Simulation summary

When CaAlH5 [P21/c, No. 14] (calculated at 600 K) is calculated with DFT (r2SCAN), the frequency below which heat is carried (50%) is 80 cm-1 and the frequency below which heat is carried (90%) is 159 cm-1.

When RbP4N7 [Pnma, No. 62] is calculated with hybrid DFT (HSE06), the electronic permittivity is 3.81, the refractive index is 1.95, the birefringence is 0.018, the reflectance below the gap is 0.104 and the electronic polarisability is 16.6 Å³ per formula unit.

When BaAl2Ge2 [I4/mmm, No. 139] is calculated with DFT (r2SCAN), the resistivity at 300 K (a) is 80 μΩ cm and the resistivity at 300 K (c) is 98 μΩ cm.

When Pb2ZrTiO6 [Cm, No. 8] is calculated with DFT (r2SCAN) (remark: signs depend on the cell's orientation), the piezoelectric stress coefficient (e11) is 3.34 C/m², the piezoelectric stress coefficient (e12) is 1.54 C/m², the piezoelectric stress coefficient (e13) is -0.51 C/m², the piezoelectric stress coefficient (e15) is 0.74 C/m², the piezoelectric stress coefficient (e24) is -1.25 C/m² and the piezoelectric stress coefficient (e26) is 5.78 C/m².